Q: What does transition-state theory on optB88-vdW//r2SCAN+rVV10 give for the reaction Ru(tmm)(CO)3 → Ru(tmm)(CO)2* + CO* (Ru(tmm)(CO)3 = tricarbonyl(trimethylenemethane)ruthenium) at a full inhibitor layer of (dimethylamino)trimethylsilane (bound by SiMe3(NMe2) → SiC3H9* + C2H6N*; 1.1 per nm²) on Ru(0001), with a quarter layer of O in hcp hollows (2×2) (1.76 nm² cell, gas at 10 Pa) (remark: not checked against measurements; a higher saddle may lie on the way; from a constrained structure, not a true saddle; the inhibitors move aside, over an unknown barrier; the product can fall back, so it assumes a further step that takes 1 s; with estimated vibrations)?
A: The log10 of the net rate per site in s⁻¹ at 150 °C, ignoring competing reactions is 1.5, the log10 of the net rate per site in s⁻¹ at 250 °C, ignoring competing reactions is -1.6 and the log10 of the net rate per site in s⁻¹ at 350 °C, ignoring competing reactions is -3.9.

Q: What does transition-state theory on optB88-vdW//r2SCAN+rVV10 give for the reaction O-H* + HfCl4 → O-HfCl3* + HCl at a full inhibitor layer of methanethiol (bound by MeSH + OH* → CH3S* + H2O; 3.3 per nm²), less one molecule per cell, on amorphous HfO2 with 6.7 OH per 100 Å² of surface (surface cell area 1.19 nm², p = 10 Pa) (remark: not checked against measurements; from a constrained structure, not a true saddle; one patch of a glass that a learned potential made; with estimated vibrations)?
A: The log10 of the net rate per site in s⁻¹ at 150 °C, ignoring competing reactions is 1.3, the log10 of the net rate per site in s⁻¹ at 250 °C, ignoring competing reactions is 3.4 and the log10 of the net rate per site in s⁻¹ at 350 °C, ignoring competing reactions is 3.5.

Q: What does transition-state theory on r2SCAN+rVV10 give for the reaction Co(CO)3(NO) → Co(CO)3* + NO* at a full inhibitor layer of butanethiol (bound by BuSH → C4H9S* + ½ H2; 6.1 per nm²) on bare Cu(111) slab (surface cell area 1.48 nm², p = 10 Pa) (remark: not checked against measurements; from a constrained structure, not a true saddle; the final products' energy is unknown; the inhibitors move aside, over an unknown barrier; with estimated vibrations)?
A: The log10 of the net rate per site in s⁻¹ at 150 °C, ignoring competing reactions is -33.7, the log10 of the net rate per site in s⁻¹ at 250 °C, ignoring competing reactions is -27.4 and the log10 of the net rate per site in s⁻¹ at 350 °C, ignoring competing reactions is -23.1.

Q: What does transition-state theory on r2SCAN+rVV10 give for the reaction [C6H6N]* + AlHMe2 → Me* + [C6H6N]AlHMe* (AlHMe2 = hydridodimethylaluminium) at a full inhibitor layer of aniline (bound by aniline → C6H6N* + ½ H2; 4.5 per nm²), less one molecule per cell, on bare TiN(100) (1.78 nm² cell, gas at 10 Pa) (remark: not checked against measurements; a lower path may exist; from a constrained structure, not a true saddle; in the adsorbed product the ligand only bridges to the surface; its electronic state is in doubt; the product can fall back, so it assumes a further step that takes 1 s; the top may be a constrained point on the way into the layer; the top of the way in, as none of the reaction's own was located; with estimated vibrations)?
A: The log10 of the net rate per site in s⁻¹ at 150 °C, ignoring competing reactions is -6.3, the log10 of the net rate per site in s⁻¹ at 250 °C, ignoring competing reactions is -4.8 and the log10 of the net rate per site in s⁻¹ at 350 °C, ignoring competing reactions is -4.2.

Q: What does transition-state theory on optB88-vdW//r2SCAN+rVV10 give for the reaction MoO2Cl2 → MoO2Cl* + Cl* at a full inhibitor layer of aniline (bound by aniline → C6H6N* + ½ H2; 2.7 per nm²), less one molecule per cell, on bare W(110) slab (surface cell area 1.48 nm², p = 10 Pa) (remark: not checked against measurements; the product can fall back, so it assumes a further step that takes 1 s; with estimated vibrations)?
A: The log10 of the net rate per site in s⁻¹ at 250 °C, ignoring competing reactions is -3.1, the log10 of the net rate per site in s⁻¹ at 400 °C, ignoring competing reactions is -2.4 and the log10 of the net rate per site in s⁻¹ at 550 °C, ignoring competing reactions is -1.9.

Task: estimate the transition-state theory on rev-vdW-DF2//r2SCAN+rVV10 result for the reaction O-H* + RuCpEt(CO)2 → O-Ru(C5H5)(CO)2* + C2H6 (RuCpEt(CO)2 = dicarbonyl(cyclopentadienyl)(ethyl)ruthenium) at a full inhibitor layer of acetic acid (bound by AcOH + OH* → C2H3O2* + H2O; 3.4 per nm²), less one molecule per cell, on amorphous SiO2 with 4.1 OH per 100 Å² of surface (surface cell area 1.45 nm², p = 10 Pa) (remark: not checked against measurements; one patch of a glass that a learned potential made; the slab has a lower form; with estimated vibrations).
Answer: log10 of the net rate per site in s⁻¹ at 150 °C, ignoring competing reactions -12.1, log10 of the net rate per site in s⁻¹ at 250 °C, ignoring competing reactions -10.0 and log10 of the net rate per site in s⁻¹ at 350 °C, ignoring competing reactions -8.6

Q: What does transition-state theory on r2SCAN+rVV10 give for the reaction MoO2Cl2 → MoOCl2* + O* at a full inhibitor layer of pinacolborane (bound by HBpin → BC6H12O2* + ½ H2; 2.6 per nm²) on bare Mo(110) slab (surface cell area 1.54 nm², p = 10 Pa) (remark: not checked against measurements; from a constrained structure, not a true saddle; other bonds change too; the adsorbed precursor is ionized, so this holds only at about one per cell; the top may be a constrained point on the way into the layer; with estimated vibrations)?
A: The log10 of the net rate per site in s⁻¹ at 250 °C, ignoring competing reactions is -5.6, the log10 of the net rate per site in s⁻¹ at 400 °C, ignoring competing reactions is -4.6 and the log10 of the net rate per site in s⁻¹ at 550 °C, ignoring competing reactions is -3.8.